Computed values

Task: estimate the r2SCAN result for BaCa2P2 [No. 164] (+3% strain along [11-20], no Poisson relaxation).
Answer: static dielectric constant 14.9

Q: What does PBEsol give for ZnAl [No. 166]?
A: The lowest optical phonon at the zone centre (negative if imaginary) is 73.82 cm⁻¹, the resistivity from phonons at 300 K (in the basal plane) is 4.861 μΩ cm, the resistivity from phonons at 300 K (along c) is 3.994 μΩ cm, the electron-phonon coupling constant λ is 0.466 and the electrons' mean free path at 300 K is 15.46 nm.

Task: estimate the r2SCAN result for CuGaW2O6 [No. 146].
Answer: density of states within about 0.2 eV of the Fermi level 0.519 states/eV per atom

Task: estimate the DD-RSH-CAM result for MgAl2F8 [No. 12].
Answer: computed band gap 14.64 eV

Q: What does PBEsol give for La4NiAl3 [No. 25] (remark: without LO-TO splitting)?
A: The highest zone-center phonon is 341 cm-1.

Task: estimate the PBEsol result for Y2PdAg [No. 123].
Answer: density of states within about 0.2 eV of the Fermi level 0.779 states/eV per atom, shear modulus (Hill average) 31.58 GPa, Young's modulus (Hill average) 84.42 GPa, elastic constant C11 128.4 GPa, elastic constant C12 64.54 GPa and elastic constant C13 68.47 GPa

Q: What does mBEEF give for PdCd2 [I4/mcm]?
A: The density of states within about 0.4 eV of the Fermi level is 0.282 states/eV per atom.

Q: What does PBE0 give for Mg2Zn2SeTe3 [No. 115] (lattice fixed to that of Cd2Zn2SeTe3)?
A: The computed smallest direct gap is 3.074 eV.

Task: estimate the HSE06 result for PbGe5 [No. 156].
Answer: computed band gap 0.00 eV

Task: estimate the r2SCAN result for K4GaBr5 [I4] (remark: without LO-TO splitting).
Answer: highest zone-center phonon 129 cm-1

Task: estimate the r2SCAN+D3(BJ) result for Rb3NbSe3Te [R3m].
Answer: static dielectric constant 7.7

Task: estimate the LDA result for Mg2AsN3 [Cmc21].
Answer: volume 11.8 Å³/atom

Task: estimate the SOGGA11 result for HfZrN2Se [C2/m].
Answer: formation energy -1.72 eV/atom

Task: estimate the HSE06 result for TaAgAl [Imma].
Answer: density of states within about 0.2 eV of the Fermi level 0.399 states/eV per atom

Task: estimate the r2SCAN result for MgRh3B [No. 194].
Answer: density of states within about 0.2 eV of the Fermi level 0.762 states/eV per atom

Q: What does r2SCAN+D3(BJ) give for SrSc2O4 [C2/m] (remark: doubtful)?
A: The hole mass (harmonic mean over directions) is 3.054 m_e.

Task: estimate the LDA result for Ge3Ga3Sb3SeS2 [No. 157] (under uniaxial strain of +2% in the [11-20] direction).
Answer: computed smallest direct gap 0.527 eV

Q: What does PBEsol give for BaMg2O3 [No. 71]?
A: The lattice constant a is 3.569 Å, the lattice constant b is 4.181 Å, the lattice constant c is 10.60 Å, the density is 4.910 g/cm³, the mean distance to the nearest neighbour is 2.153 Å and the shortest distance from Mg to its first shell of neighbours is 2.022 Å.

Q: What does HSE06 give for Li2Cu2SeTe [No. 187]?
A: The formation energy is -0.68 eV/atom.

Q: What does r2SCAN give for Ga2AlP2As [No. 156] (+1.2% biaxial strain parallel to (0001))?
A: The volume is 21.5 Å³/atom.

Q: What does r2SCAN give for Y2TiIn2 [No. 71]?
A: The formation energy is -0.43 eV/atom.

Q: What does r2SCAN give for VCo2Zn [No. 225] (remark: without LO-TO splitting)?
A: The highest zone-center phonon is 259 cm-1.

Q: What does r2SCAN give for MgCd3S2Se2 [No. 160] (under biaxial strain of +2% in the (0001) plane, other dimensions fixed)?
A: The energy relative to the unstrained cell is 8.774 meV/atom and the mean in-plane stress, positive in tension is 3.189 GPa.

Q: What does PET-OMAD-S (machine-learned potential) give for WP2 [Cmc21] (+1% biaxial strain in the (001) plane)?
A: The lowest optical phonon at the zone centre (negative if imaginary) is 145.3 cm⁻¹.

Task: estimate the HISS result for BeHgGeTe4 [No. 82] (remark: without LO-TO splitting).
Answer: highest zone-center phonon 455 cm-1

Task: estimate the PBEsol result for MgAu2ZnAl [No. 156].
Answer: lowest optical phonon at the zone centre (negative if imaginary) 71.59 cm⁻¹

Task: estimate the HISS result for Pd2AgB [R3m].
Answer: computed band gap 0.00 eV

Q: What does HSE06 give for CsAuS2 [No. 127] (lattice fixed to that of RbAuS2)?
A: The computed band gap is 1.87 eV.

Q: What does r2SCAN-L give for BaAgAl6 [P4/mmm]?
A: The density of states within about 0.2 eV of the Fermi level is 0.288 states/eV per atom.

Task: estimate the r2SCAN result for fluorite-type CoSi2 (-1% biaxial strain parallel to (111)).
Answer: resistivity times mean free path, ρλ (in the basal plane) 9.175 10⁻¹⁶ Ω m², resistivity times mean free path, ρλ (along c) 9.441 10⁻¹⁶ Ω m², energy relative to the unstrained cell 2.799 meV/atom and mean in-plane stress, positive in tension -3.709 GPa

Q: What does r2SCAN give for Ta2Ru2CN [No. 6]?
A: The electron-phonon coupling constant λ is 1.020 and the electrons' mean free path at 300 K is 1.578 nm.

Task: estimate the MACE-MPA-0 (machine-learned potential) result for Nb3Ru2Mo4 [No. 164].
Answer: shear modulus (Hill average) 76.48 GPa, Young's modulus (Hill average) 209.9 GPa, elastic constant C11 375.6 GPa, elastic constant C12 214.8 GPa, elastic constant C13 234.0 GPa and elastic constant C33 354.3 GPa